Computed values

crystal; case; functional; remark; thermochemical threshold at 0 K [eV]
gas-phase dissociative electron attachment e⁻ + GaMe2(tBu) → GaMe(tBu) + CH3⁻; -; CCSD(T)//ωB97X-D3(BJ); not checked against measurements; 3.16
gas-phase dissociative electron attachment e⁻ + NbF4(NEtMe) → NbF3(NEtMe) + F⁻; -; r²SCAN-D4//ωB97X-D3(BJ); not checked against measurements; 2.20
gas-phase dissociative ionization e⁻ + Co(CO)(NO)(py) → Co(CO)(py) + NO⁺ + 2 e⁻; py: pyridine; r²SCAN-D4//ωB97X-D3(BJ); not checked against measurements; 11.83
gas-phase dissociative electron attachment e⁻ + RhCp(CO)(thf) → Rh(CO)(thf)⁻ + Cp; thf: tetrahydrofuran; r²SCAN-D4//ωB97X-D3(BJ); not checked against measurements; 1.89
gas-phase dissociative ionization e⁻ + LaH(NMe2)2 → La(NMe2)2⁺ + H + 2 e⁻; -; PBE0-D3(BJ)//ωB97X-D3(BJ); not checked against measurements; 7.40
gas-phase dissociative electron attachment e⁻ + SeCl(OtBu) → Se(OtBu) + Cl⁻; -; CCSD(T)//ωB97X-D3(BJ); not checked against measurements; -0.91
formation of the CO⁺/TiF₄⁻ ion pair in electron collisions with free TiF₄(CO) molecules; -; CCSD(T)//ωB97X-D3(BJ); not checked against measurements; 12.49
gas-phase dissociative ionization e⁻ + Ni(vtms)(CO)3 → Ni(CO)3⁺ + SiMe3(vinyl) + 2 e⁻; vtms: vinyltrimethylsilane; ωB97M-V//ωB97X-D3(BJ); "not checked against measurements; far from the other functionals; the double hybrid and the other functionals disagree"; 8.32
gas-phase dissociative ionization e⁻ + CuF(hfac) → Cu(hfac)⁺ + F + 2 e⁻; hfac: hexafluoroacetylacetonato; PBE0-D3(BJ)//ωB97X-D3(BJ); not checked against measurements; 12.37
gas-phase ion-pair formation e⁻ + NbCl4(NEtMe) → NbCl3(NEtMe)⁺ + Cl⁻ + e⁻; -; PBE0-D3(BJ)//ωB97X-D3(BJ); not checked against measurements; 6.42
gas-phase dissociative electron attachment e⁻ + CuCp(NH3) → Cu(NH3)⁻ (as loosely held pieces) + Cp; -; B2GP-PLYP-D3(BJ)//ωB97X-D3(BJ); not checked against measurements; 2.59
the gas-phase dissociative electron attachment e⁻ + BMe2(NiPr2) → BMe2 + NiPr2⁻; -; PBE0-D3(BJ)//ωB97X-D3(BJ); not checked against measurements; 4.27
gas-phase dissociative electron attachment e⁻ + SbCl2(OiPr) → SbCl(OiPr)⁻ + Cl; -; B2GP-PLYP-D3(BJ)//ωB97X-D3(BJ); not checked against measurements; 2.05
the gas-phase dissociative ionization e⁻ + CoCp(CO)(NMe3) → CoCp(NMe3) + CO⁺ + 2 e⁻; -; ωB97M-V//ωB97X-D3(BJ); "not checked against measurements; the double hybrid and the other functionals disagree; a ground state's spin is unsure"; 15.25
the gas-phase dissociative ionization e⁻ + TaF4(SMe) → TaF3(SMe)⁺ + F + 2 e⁻; -; CCSD(T)//ωB97X-D3(BJ); not checked against measurements; 12.95
gas-phase dissociative ionization e⁻ + AlMe2(iPr-amd) → AlMe(iPr-amd) + CH3⁺ + 2 e⁻; iPr-amd: N,N'-diisopropylacetamidinato; r²SCAN-D4//ωB97X-D3(BJ); not checked against measurements; 13.53
the gas-phase ion-pair formation e⁻ + GeCl2(SMe2) → GeCl2⁻ + Me2S⁺ + e⁻; -; CCSD(T)//ωB97X-D3(BJ); not checked against measurements; 8.00
the gas-phase dissociative electron attachment e⁻ + MnCp(CO)(NH3) → MnCp(CO)⁻ + NH3; -; ωB97M-V//ωB97X-D3(BJ); "not checked against measurements; a ground state's spin is unsure; spin-contaminated"; 0.03
the gas-phase dissociative ionization e⁻ + Ge(OH)(iPr-amd) → Ge(OH)⁺ + iPr-amd + 2 e⁻; iPr-amd: N,N'-diisopropylacetamidinato; r²SCAN-D4//ωB97X-D3(BJ); not checked against measurements; 10.58
gas-phase dissociative ionization e⁻ + SiF4(NHMe2) → SiF3(NHMe2) + F⁺ + 2 e⁻; -; CCSD(T)//ωB97X-D3(BJ); not checked against measurements; 24.23
gas-phase ion-pair formation e⁻ + CoCp(C4H6) → Co(C4H6)⁺ + Cp⁻ + e⁻; ligand: butadiene; B2GP-PLYP-D3(BJ)//ωB97X-D3(BJ); not checked against measurements; 9.38
the gas-phase dissociative ionization e⁻ + MnCp(CO)2(N2) → Mn(CO)2(N2) + Cp⁺ + 2 e⁻; -; B2GP-PLYP-D3(BJ)//ωB97X-D3(BJ); "this method's mean absolute error is over its lab check's limit; the double hybrid and the other functionals disagree; spin-contaminated"; 14.37
Cr(CO)₄⁻ + H₂O channel of dissociative attachment to Cr(CO)₄(OH₂) in the gas phase; -; B2GP-PLYP-D3(BJ)//ωB97X-D3(BJ); "not checked against measurements; spin-contaminated"; -0.51
gas-phase dissociative electron attachment e⁻ + SiCpF3 → SiCpF2⁻ + F; -; r²SCAN-D4//ωB97X-D3(BJ); not checked against measurements; 4.75